Simulation summary

With optB88-vdW//rev-vdW-DF2, we obtain for *SiH2Cl → *SiH2 + *Cl on Mo5Si3(110) (Si-terminated) (remark: the same calculation in rev-vdW-DF2 missed its lab check) an activation barrier from the adsorbed reactant of 0.91 eV.
Calculations on the reaction CH3CNHCH* → CH3CNHC* + H* on Ru(10-15) with r²SCAN+rVV10//rev-vdW-DF2 (remark: the same calculation in rev-vdW-DF2 missed its lab check) yield an activation barrier from the adsorbed reactant of 0.42 eV.
With rev-vdW-DF2, we obtain for the reaction CH3CO* → CH3* + CO* on Pt(111) (remark: this method missed its lab check) an activation barrier from the adsorbed reactant of 1.34 eV.
With RPBE//rev-vdW-DF2, we obtain for the reaction TiCpCl* → Ti(Cp)* + Cl* on N/Ti-terminated TiN(100) an activation barrier from the adsorbed reactant of 1.13 eV.